Calculated properties

Task: estimate the transition-state theory with Eckart tunneling on r2SCAN-D4//ωB97X-D3(BJ) result for the gas-phase silylation WH2Cp2 + Si2Cl6 → WH(SiCl3)Cp2 + SiHCl3 (remark: not checked against measurements; part of the path wasn't followed, so the barrier may be higher).
Answer: log10 k at 100 °C (high-pressure limit, k in cm³ molecule⁻¹ s⁻¹) -28.0, log10 k at 200 °C (high-pressure limit, k in cm³ molecule⁻¹ s⁻¹) -25.5, log10 k at 300 °C (high-pressure limit, k in cm³ molecule⁻¹ s⁻¹) -23.8 and log10 k at 400 °C (high-pressure limit, k in cm³ molecule⁻¹ s⁻¹) -22.7

Q: What does transition-state theory with Eckart tunneling on PBE0-D3(BJ)//ωB97X-D3(BJ) give for the homogeneous gas-phase protolytic reaction between RuCl2(CO)3 and HI producing RuClI(CO)3 and HCl (remark: the same calculation in ωB97M-V missed its lab check on rates; in ωB97M-V at 300 °C it's limited by collisions, so only an upper bound; overstated, as the saddle lies below the reactants)?
A: The log10 k at 100 °C (high-pressure limit, k in cm³ molecule⁻¹ s⁻¹) is -9.6, the log10 k at 200 °C (high-pressure limit, k in cm³ molecule⁻¹ s⁻¹) is -9.6, the log10 k at 300 °C (high-pressure limit, k in cm³ molecule⁻¹ s⁻¹) is -9.5 and the log10 k at 400 °C (high-pressure limit, k in cm³ molecule⁻¹ s⁻¹) is -9.5.

Q: What does transition-state theory with Eckart tunneling on r2SCAN-D4//ωB97X-D3(BJ) give for the gas-phase oxidative addition Pt(CH3)2 + PH3 → PtH(CH3)2(PH2) (remark: the same calculation in ωB97M-V missed its lab check on rates; a lower saddle may exist; needs a change of spin, so may be far slower; may be far slower at low pressure; the pair may be trapped as a complex; a path in another spin may be far faster; strong spin-orbit coupling is left out)?
A: The log10(k∞/cm³ molecule⁻¹ s⁻¹) at 100 °C on the triplet surface is -25.1, the log10(k∞/cm³ molecule⁻¹ s⁻¹) at 200 °C on the triplet surface is -22.3, the log10(k∞/cm³ molecule⁻¹ s⁻¹) at 300 °C on the triplet surface is -20.4 and the log10(k∞/cm³ molecule⁻¹ s⁻¹) at 400 °C on the triplet surface is -19.1.

Q: What does transition-state theory with Eckart tunneling on PW6B95-D3(BJ)//ωB97X-D3(BJ) give for the gas-phase protolysis MnCp2 + HCl → MnCpCl + CpH (remark: the same calculation in ωB97M-V missed its lab check on rates; a ground state's spin is unsure; a lower saddle may exist)?
A: The log10 k at 100 °C (high-pressure limit, k in cm³ molecule⁻¹ s⁻¹) is -14.5, the log10 k at 200 °C (high-pressure limit, k in cm³ molecule⁻¹ s⁻¹) is -14.2, the log10 k at 300 °C (high-pressure limit, k in cm³ molecule⁻¹ s⁻¹) is -13.9 and the log10 k at 400 °C (high-pressure limit, k in cm³ molecule⁻¹ s⁻¹) is -13.7.

Q: What does transition-state theory with Eckart tunneling on PBE0-D3(BJ)//ωB97X-D3(BJ) give for the gas-phase protolysis SiI3OCH3 + HI → SiI4 + CH3OH (remark: the same calculation in ωB97M-V missed its lab check on rates)?
A: The log10 k at 100 °C (high-pressure limit, k in cm³ molecule⁻¹ s⁻¹) is -26.9, the log10 k at 200 °C (high-pressure limit, k in cm³ molecule⁻¹ s⁻¹) is -24.2, the log10 k at 300 °C (high-pressure limit, k in cm³ molecule⁻¹ s⁻¹) is -22.5 and the log10 k at 400 °C (high-pressure limit, k in cm³ molecule⁻¹ s⁻¹) is -21.2.

Task: estimate the transition-state theory with Eckart tunneling on PBE0-D3(BJ)//ωB97X-D3(BJ) result for gas-phase CH3CH2I activation by IrCl3 through oxidative addition to yield Ir(C2H5)Cl3I (remark: the same calculation in ωB97M-V missed its lab check on rates; part of the path wasn't followed, so the barrier may be higher; needs a change of spin, so may be far slower; another path, which needs no crossing of spins, may set the rate; overstated, as the saddle lies below the reactants; may be far slower at low pressure; strong spin-orbit coupling is left out; backside and radical paths weren't searched).
Answer: log₁₀ k∞ at 100 °C (singlet PES, k∞ in cm³ molec⁻¹ s⁻¹) -12.6, log₁₀ k∞ at 200 °C (singlet PES, k∞ in cm³ molec⁻¹ s⁻¹) -13.3, log₁₀ k∞ at 300 °C (singlet PES, k∞ in cm³ molec⁻¹ s⁻¹) -13.7 and log₁₀ k∞ at 400 °C (singlet PES, k∞ in cm³ molec⁻¹ s⁻¹) -14.0

Q: What does transition-state theory with Eckart tunneling on ωB97M-V//ωB97X-D3(BJ) give for gas-phase CH3OH activation by Mo(C6H6)(CO)2 through oxidative addition to yield MoH(C6H6)(CH3O)(CO)2 (remark: this method missed its lab check on rates; may be far slower at low pressure)?
A: The log10 k at 100 °C (high-pressure limit, k in cm³ molecule⁻¹ s⁻¹) is -18.5, the log10 k at 200 °C (high-pressure limit, k in cm³ molecule⁻¹ s⁻¹) is -17.7, the log10 k at 300 °C (high-pressure limit, k in cm³ molecule⁻¹ s⁻¹) is -17.1 and the log10 k at 400 °C (high-pressure limit, k in cm³ molecule⁻¹ s⁻¹) is -16.6.

Task: estimate the transition-state theory with Eckart tunneling on r2SCAN-D4//ωB97X-D3(BJ) result for the gas-phase ligand exchange SnH2(CH3)2 + SiH4 → SnH3(CH3) + SiH3CH3 (remark: not checked against measurements).
Answer: log10 k at 100 °C (high-pressure limit, k in cm³ molecule⁻¹ s⁻¹) -48.9, log10 k at 200 °C (high-pressure limit, k in cm³ molecule⁻¹ s⁻¹) -41.4, log10 k at 300 °C (high-pressure limit, k in cm³ molecule⁻¹ s⁻¹) -36.4 and log10 k at 400 °C (high-pressure limit, k in cm³ molecule⁻¹ s⁻¹) -32.9

Q: What does transition-state theory with Eckart tunneling on ωB97M-V//ωB97X-D3(BJ) give for the homogeneous gas-phase protolytic reaction between MoO2(CH3O)Br and CH3OH producing MoO2(CH3O)2 and HBr (remark: this method missed its lab check on rates)?
A: The log10 k at 100 °C (high-pressure limit, k in cm³ molecule⁻¹ s⁻¹) is -18.8, the log10 k at 200 °C (high-pressure limit, k in cm³ molecule⁻¹ s⁻¹) is -18.0, the log10 k at 300 °C (high-pressure limit, k in cm³ molecule⁻¹ s⁻¹) is -17.4 and the log10 k at 400 °C (high-pressure limit, k in cm³ molecule⁻¹ s⁻¹) is -17.0.

Task: estimate the transition-state theory with Eckart tunneling on ωB97M-V//ωB97X-D3(BJ) result for the homogeneous gas-phase protolytic reaction between Sn(CH3)4 and CH3CH2OH producing Sn(CH3CH2O)(CH3)3 and CH4 (remark: this method missed its lab check on rates).
Answer: log10 k at 100 °C (high-pressure limit, k in cm³ molecule⁻¹ s⁻¹) -32.6, log10 k at 200 °C (high-pressure limit, k in cm³ molecule⁻¹ s⁻¹) -28.7, log10 k at 300 °C (high-pressure limit, k in cm³ molecule⁻¹ s⁻¹) -26.2 and log10 k at 400 °C (high-pressure limit, k in cm³ molecule⁻¹ s⁻¹) -24.3

Q: What does transition-state theory with Eckart tunneling on PW6B95-D3(BJ)//ωB97X-D3(BJ) give for MoO2Cl2 + Ga(CH3)3 → MoO2(CH3)Cl + Ga(CH3)2Cl (gas-phase ligand exchange) (remark: not checked against measurements; overstated, as the saddle lies below the reactants)?
A: The log10 k at 100 °C (high-pressure limit, k in cm³ molecule⁻¹ s⁻¹) is -15.1, the log10 k at 200 °C (high-pressure limit, k in cm³ molecule⁻¹ s⁻¹) is -15.1, the log10 k at 300 °C (high-pressure limit, k in cm³ molecule⁻¹ s⁻¹) is -15.1 and the log10 k at 400 °C (high-pressure limit, k in cm³ molecule⁻¹ s⁻¹) is -15.1.

Q: What does transition-state theory with Eckart tunneling on PBE0-D3(BJ)//ωB97X-D3(BJ) give for the gas-phase ligand exchange SiH(CH3)3 + SiCl(CH3)3 → SiHCl(CH3)2 + Si(CH3)4 (remark: not checked against measurements)?
A: The log10 k at 100 °C (high-pressure limit, k in cm³ molecule⁻¹ s⁻¹) is -45.6, the log10 k at 200 °C (high-pressure limit, k in cm³ molecule⁻¹ s⁻¹) is -39.2, the log10 k at 300 °C (high-pressure limit, k in cm³ molecule⁻¹ s⁻¹) is -35.0 and the log10 k at 400 °C (high-pressure limit, k in cm³ molecule⁻¹ s⁻¹) is -32.0.

Q: What does transition-state theory with Eckart tunneling on PW6B95-D3(BJ)//ωB97X-D3(BJ) give for the gas-phase abstraction Ti(CH3CH(CH3)O)4 + OH → Ti(CH3CH(CH2)O)(CH3CH(CH3)O)3 + H2O (remark: not checked against measurements; overstated, as the saddle lies below the reactants)?
A: The log10 k at 100 °C (high-pressure limit, k in cm³ molecule⁻¹ s⁻¹) is -10.5, the log10 k at 200 °C (high-pressure limit, k in cm³ molecule⁻¹ s⁻¹) is -11.1, the log10 k at 300 °C (high-pressure limit, k in cm³ molecule⁻¹ s⁻¹) is -11.5 and the log10 k at 400 °C (high-pressure limit, k in cm³ molecule⁻¹ s⁻¹) is -11.8.

Q: What does transition-state theory with Eckart tunneling on CCSD(T)//ωB97X-D3(BJ) give for the homogeneous gas-phase protolytic reaction between SiF4 and (CH3)2NNH2 producing SiF3NHN(CH3)2 and HF (remark: the same calculation in ωB97M-V missed its lab check on rates)?
A: The log10 k at 100 °C (high-pressure limit, k in cm³ molecule⁻¹ s⁻¹) is -30.8, the log10 k at 200 °C (high-pressure limit, k in cm³ molecule⁻¹ s⁻¹) is -27.4, the log10 k at 300 °C (high-pressure limit, k in cm³ molecule⁻¹ s⁻¹) is -25.1 and the log10 k at 400 °C (high-pressure limit, k in cm³ molecule⁻¹ s⁻¹) is -23.5.

Q: What does transition-state theory with Eckart tunneling on PBE0-D3(BJ)//ωB97X-D3(BJ) give for the homogeneous gas-phase protolytic reaction between BCl(OCH3)2 and CH3OH producing B(OCH3)3 and HCl (remark: the same calculation in ωB97M-V missed its lab check on rates)?
A: The log10 k at 100 °C (high-pressure limit, k in cm³ molecule⁻¹ s⁻¹) is -18.5, the log10 k at 200 °C (high-pressure limit, k in cm³ molecule⁻¹ s⁻¹) is -17.7, the log10 k at 300 °C (high-pressure limit, k in cm³ molecule⁻¹ s⁻¹) is -17.2 and the log10 k at 400 °C (high-pressure limit, k in cm³ molecule⁻¹ s⁻¹) is -16.8.

Q: What does transition-state theory with Eckart tunneling on PBE0-D3(BJ)//ωB97X-D3(BJ) give for the gas-phase addition Mo((CH3)3CN)2Cl2 + H2O → Mo((CH3)3CNH)((CH3)3CN)(OH)Cl2 (remark: not checked against measurements; may be far slower at low pressure)?
A: The log10 k at 100 °C (high-pressure limit, k in cm³ molecule⁻¹ s⁻¹) is -20.2, the log10 k at 200 °C (high-pressure limit, k in cm³ molecule⁻¹ s⁻¹) is -19.0, the log10 k at 300 °C (high-pressure limit, k in cm³ molecule⁻¹ s⁻¹) is -18.2 and the log10 k at 400 °C (high-pressure limit, k in cm³ molecule⁻¹ s⁻¹) is -17.5.

Q: What does transition-state theory with Eckart tunneling on r2SCAN-D4//ωB97X-D3(BJ) give for the formation of BCl2 and GeH3Cl from BCl3 and GeH3 via gas-phase abstraction?
A: The log10 k at 100 °C (high-pressure limit, k in cm³ molecule⁻¹ s⁻¹) is -24.1, the log10 k at 200 °C (high-pressure limit, k in cm³ molecule⁻¹ s⁻¹) is -21.8, the log10 k at 300 °C (high-pressure limit, k in cm³ molecule⁻¹ s⁻¹) is -20.3 and the log10 k at 400 °C (high-pressure limit, k in cm³ molecule⁻¹ s⁻¹) is -19.2.

Task: estimate the transition-state theory with Eckart tunneling on CCSD(T)//ωB97X-D3(BJ) result for gas-phase CH3OH activation by Co(CO)3 through oxidative addition to yield CoH(CH3O)(CO)3 (remark: the same calculation in ωB97M-V missed its lab check on rates; a large T1 diagnostic; may be far slower at low pressure; its basis overbinds saddles with such heavy atoms, so the barrier is probably too low).
Answer: log10 k at 100 °C (high-pressure limit, k in cm³ molecule⁻¹ s⁻¹) -22.1, log10 k at 200 °C (high-pressure limit, k in cm³ molecule⁻¹ s⁻¹) -20.3, log10 k at 300 °C (high-pressure limit, k in cm³ molecule⁻¹ s⁻¹) -19.1 and log10 k at 400 °C (high-pressure limit, k in cm³ molecule⁻¹ s⁻¹) -18.3

Q: What does transition-state theory with Eckart tunneling on ωB97M-V//ωB97X-D3(BJ) give for the homogeneous gas-phase protolytic reaction between PtF5I and HI producing PtF4I2 and HF (remark: this method missed its lab check on rates; in ωB97M-V at 300 °C it's limited by collisions, so only an upper bound; a lower saddle may exist; one step's saddle wasn't found in DFT; overstated, as the saddle lies below the reactants; strong spin-orbit coupling is left out)?
A: The log10 k at 100 °C (high-pressure limit, k in cm³ molecule⁻¹ s⁻¹) is -9.7, the log10 k at 200 °C (high-pressure limit, k in cm³ molecule⁻¹ s⁻¹) is -9.6, the log10 k at 300 °C (high-pressure limit, k in cm³ molecule⁻¹ s⁻¹) is -9.6 and the log10 k at 400 °C (high-pressure limit, k in cm³ molecule⁻¹ s⁻¹) is -9.5.

Q: What does transition-state theory with Eckart tunneling on r2SCAN-D4//ωB97X-D3(BJ) give for TiI4 + In(CH3)3 → Ti(CH3)I3 + In(CH3)2I (gas-phase ligand exchange) (remark: not checked against measurements; part of the path wasn't followed, so the barrier may be higher)?
A: The log10 k at 100 °C (high-pressure limit, k in cm³ molecule⁻¹ s⁻¹) is -17.8, the log10 k at 200 °C (high-pressure limit, k in cm³ molecule⁻¹ s⁻¹) is -17.2, the log10 k at 300 °C (high-pressure limit, k in cm³ molecule⁻¹ s⁻¹) is -16.9 and the log10 k at 400 °C (high-pressure limit, k in cm³ molecule⁻¹ s⁻¹) is -16.6.

Q: What does transition-state theory with Eckart tunneling on PW6B95-D3(BJ)//ωB97X-D3(BJ) give for the gas-phase abstraction Ti(CH3)2Cp2 + H → Ti(CH2)(CH3)Cp2 + H2 (remark: not checked against measurements)?
A: The log10 k at 100 °C (high-pressure limit, k in cm³ molecule⁻¹ s⁻¹) is -12.3, the log10 k at 200 °C (high-pressure limit, k in cm³ molecule⁻¹ s⁻¹) is -11.9, the log10 k at 300 °C (high-pressure limit, k in cm³ molecule⁻¹ s⁻¹) is -11.7 and the log10 k at 400 °C (high-pressure limit, k in cm³ molecule⁻¹ s⁻¹) is -11.5.

Task: estimate the transition-state theory with Eckart tunneling on PBE0-D3(BJ)//ωB97X-D3(BJ) result for the gas-phase ligand exchange CoCp2 + Al(CH3)3 → Co(CH3)Cp + Al(CH3)2Cp (remark: not checked against measurements; in ωB97M-V at 300 °C it's limited by the products' separation, so only an upper bound; needs a change of spin, so may be far slower; another path, which needs no crossing of spins, may set the rate).
Answer: log10 k at 100 °C (quartet path, high-pressure limit, k in cm³ molecule⁻¹ s⁻¹) -20.4, log10 k at 200 °C (quartet path, high-pressure limit, k in cm³ molecule⁻¹ s⁻¹) -17.7, log10 k at 300 °C (quartet path, high-pressure limit, k in cm³ molecule⁻¹ s⁻¹) -16.3 and log10 k at 400 °C (quartet path, high-pressure limit, k in cm³ molecule⁻¹ s⁻¹) -15.8

Task: estimate the transition-state theory with Eckart tunneling on ωB97M-V//ωB97X-D3(BJ) (ωB97X-V for some structures) result for the gas-phase insertion W(CH3)6 + SiCl2 → W(SiCl2CH3)(CH3)5 (remark: this method missed its lab check on rates; overstated, as the saddle lies below the reactants; may be far slower at low pressure).
Answer: log10 k at 100 °C (high-pressure limit, k in cm³ molecule⁻¹ s⁻¹) -14.7, log10 k at 200 °C (high-pressure limit, k in cm³ molecule⁻¹ s⁻¹) -14.8, log10 k at 300 °C (high-pressure limit, k in cm³ molecule⁻¹ s⁻¹) -14.9 and log10 k at 400 °C (high-pressure limit, k in cm³ molecule⁻¹ s⁻¹) -14.9

Q: What does transition-state theory with Eckart tunneling on PBE0-D3(BJ)//ωB97X-D3(BJ) give for the gas-phase ligand exchange ZrH2Cl2 + SiH4 → ZrH3Cl + SiH3Cl (remark: not checked against measurements)?
A: The log10 k at 100 °C (high-pressure limit, k in cm³ molecule⁻¹ s⁻¹) is -27.7, the log10 k at 200 °C (high-pressure limit, k in cm³ molecule⁻¹ s⁻¹) is -24.0, the log10 k at 300 °C (high-pressure limit, k in cm³ molecule⁻¹ s⁻¹) is -22.0 and the log10 k at 400 °C (high-pressure limit, k in cm³ molecule⁻¹ s⁻¹) is -20.7.

Q: What does transition-state theory with Eckart tunneling on r2SCAN-D4//ωB97X-D3(BJ) give for the gas-phase oxidative addition Rh(hfac)(CO)2 + HI → RhH(hfac)I(CO)2 (hfac: hexafluoroacetylacetonate) (remark: the same calculation in ωB97M-V missed its lab check on rates; may be far slower at low pressure)?
A: The log10 k at 100 °C (high-pressure limit, k in cm³ molecule⁻¹ s⁻¹) is -16.8, the log10 k at 200 °C (high-pressure limit, k in cm³ molecule⁻¹ s⁻¹) is -16.2, the log10 k at 300 °C (high-pressure limit, k in cm³ molecule⁻¹ s⁻¹) is -15.8 and the log10 k at 400 °C (high-pressure limit, k in cm³ molecule⁻¹ s⁻¹) is -15.4.

Q: What does transition-state theory with Eckart tunneling on PW6B95-D3(BJ)//ωB97X-D3(BJ) give for the gas-phase protolysis Sc(Me-amd)Cp2 + N2H4 → Sc(Me-amd)(NH2NH)Cp + CpH (Me-amd: N,N'-dimethylacetamidinate) (remark: the same calculation in ωB97M-V missed its lab check on rates)?
A: The log10 k at 100 °C (high-pressure limit, k in cm³ molecule⁻¹ s⁻¹) is -29.1, the log10 k at 200 °C (high-pressure limit, k in cm³ molecule⁻¹ s⁻¹) is -26.2, the log10 k at 300 °C (high-pressure limit, k in cm³ molecule⁻¹ s⁻¹) is -24.3 and the log10 k at 400 °C (high-pressure limit, k in cm³ molecule⁻¹ s⁻¹) is -22.9.

Task: estimate the transition-state theory with Eckart tunneling on ωB97M-V//ωB97X-D3(BJ) result for the gas-phase ligand exchange Ir(acac)3 + AlH3 → IrH(acac)2 + AlH2(acac) (acac: acetylacetonate) (remark: not checked against measurements; in ωB97M-V at 300 °C it's limited by collisions, so only an upper bound; part of the path wasn't followed, so the barrier may be higher; a far lower saddle may exist; overstated, as the saddle lies below the reactants).
Answer: log10 k at 100 °C (high-pressure limit, k in cm³ molecule⁻¹ s⁻¹) -9.4, log10 k at 200 °C (high-pressure limit, k in cm³ molecule⁻¹ s⁻¹) -9.3, log10 k at 300 °C (high-pressure limit, k in cm³ molecule⁻¹ s⁻¹) -9.4 and log10 k at 400 °C (high-pressure limit, k in cm³ molecule⁻¹ s⁻¹) -9.6

Q: What does transition-state theory with Eckart tunneling on CCSD(T)//ωB97X-D3(BJ) give for the formation of SnCl and GeH3Cl from SnCl2 and GeH3 via gas-phase abstraction (remark: this method's rates of abstraction were about tenfold off measurements; overstated, as the saddle lies below the reactants; its basis overbinds saddles with such heavy atoms, so the barrier is probably too low)?
A: The log10 k at 100 °C (high-pressure limit, k in cm³ molecule⁻¹ s⁻¹) is -13.4, the log10 k at 200 °C (high-pressure limit, k in cm³ molecule⁻¹ s⁻¹) is -13.5, the log10 k at 300 °C (high-pressure limit, k in cm³ molecule⁻¹ s⁻¹) is -13.4 and the log10 k at 400 °C (high-pressure limit, k in cm³ molecule⁻¹ s⁻¹) is -13.4.

Task: estimate the transition-state theory with Eckart tunneling on CCSD(T)//ωB97X-D3(BJ) result for the gas-phase protolysis Ta(NH2)I4 + NH3 → Ta(NH2)2I3 + HI (remark: the same calculation in ωB97M-V missed its lab check on rates; its basis overbinds saddles with such heavy atoms, so the barrier is probably too low).
Answer: log10 k at 100 °C (high-pressure limit, k in cm³ molecule⁻¹ s⁻¹) -17.2, log10 k at 200 °C (high-pressure limit, k in cm³ molecule⁻¹ s⁻¹) -16.4, log10 k at 300 °C (high-pressure limit, k in cm³ molecule⁻¹ s⁻¹) -15.8 and log10 k at 400 °C (high-pressure limit, k in cm³ molecule⁻¹ s⁻¹) -15.4

Task: estimate the transition-state theory with Eckart tunneling on r2SCAN-D4//ωB97X-D3(BJ) result for the gas-phase ligand exchange InCl3 + Si(CH3)3(N(CH3)2) → In(N(CH3)2)Cl2 + SiCl(CH3)3 (remark: not checked against measurements; the pair may be trapped as a complex).
Answer: log10 k at 100 °C (high-pressure limit, k in cm³ molecule⁻¹ s⁻¹) -20.5, log10 k at 200 °C (high-pressure limit, k in cm³ molecule⁻¹ s⁻¹) -19.7, log10 k at 300 °C (high-pressure limit, k in cm³ molecule⁻¹ s⁻¹) -19.1 and log10 k at 400 °C (high-pressure limit, k in cm³ molecule⁻¹ s⁻¹) -18.6

Q: What does transition-state theory with Eckart tunneling on ωB97M-V//ωB97X-D3(BJ) (ωB97X-V for some structures) give for the formation of Mo(N(CH3)2)F4 and SiH3F from MoF5 and SiH3N(CH3)2 by gas-phase ligand exchange (remark: not checked against measurements; overstated, as the saddle lies below the reactants)?
A: The log10 k at 100 °C (high-pressure limit, k in cm³ molecule⁻¹ s⁻¹) is -9.5, the log10 k at 200 °C (high-pressure limit, k in cm³ molecule⁻¹ s⁻¹) is -10.0, the log10 k at 300 °C (high-pressure limit, k in cm³ molecule⁻¹ s⁻¹) is -11.0 and the log10 k at 400 °C (high-pressure limit, k in cm³ molecule⁻¹ s⁻¹) is -11.7.

Task: estimate the transition-state theory with Eckart tunneling on PW6B95-D3(BJ)//ωB97X-D3(BJ) result for the gas-phase ligand exchange SiH3N(CH3)2 + TiCl4 → SiH2ClN(CH3)2 + TiHCl3 (remark: not checked against measurements).
Answer: log10 k at 100 °C (high-pressure limit, k in cm³ molecule⁻¹ s⁻¹) -21.6, log10 k at 200 °C (high-pressure limit, k in cm³ molecule⁻¹ s⁻¹) -20.4, log10 k at 300 °C (high-pressure limit, k in cm³ molecule⁻¹ s⁻¹) -19.6 and log10 k at 400 °C (high-pressure limit, k in cm³ molecule⁻¹ s⁻¹) -19.0